DFT results

Within RPBE//r2SCAN+rVV10, the reaction HI(g) → I(surface) + 1/2 H2(g) on Ge(100)-p(2×2) + 3.1 I/nm², adsorbed on the bare buckled-dimer surface (in-plane supercell area: 1.28 nm2) (remark: r2SCAN+rVV10 missed its lab check on metals) is found to have a mean energy change of the reaction on going from zero to this coverage of -1.13 eV.
Within RPBE//r2SCAN+rVV10, the reaction NH2(surface) + HCl(g) → Cl(surface) + NH3(g) on GaN(0001) surface with 3/4 ML NH2 and 1/4 ML NH3 atop Ga, after substitution of Cl for 2.9 NH2 per nm² (in-plane supercell area: 1.05 nm2) (remark: not checked against measurements; the polar slab has an unscreened field) is found to have a mean energy change of the reaction on going from zero to this coverage of -1.08 eV and a mean differential reaction energy over the coverage step from 1.0 per nm² to this coverage of -0.99 eV.
The reaction F(g) → F(surface) on F-adsorbed cubic TaN(100) (θ = 7.8 F/nm², initially adsorbate-free surface) (in-plane supercell area: 0.77 nm2) was studied in RPBE//r2SCAN+rVV10 (remark: not checked against measurements; r2SCAN+rVV10's magnetism here may be an artefact; the starting surface has a lower form), where its mean energy change of the reaction on going from zero to this coverage equals -5.14 eV.
The reaction H(surface) + HI(g) → I(surface) + H2(g) on partially I-substituted Si(110):H (one H per top Si atom, 0.8 H nm⁻² exchanged for I) (in-plane supercell area: 1.25 nm2) was studied in rev-vdW-DF2//r2SCAN+rVV10 (remark: r2SCAN+rVV10 missed its lab check on metals), where its mean energy change of the reaction on going from zero to this coverage equals -0.88 eV.